According to r²SCAN, CsRh2P2 (I4/mmm) has a volume of 22.3 Å³/atom.
According to r²SCAN, CsMnSb (P4/nmm) has a net moment of 0.00 μB/atom.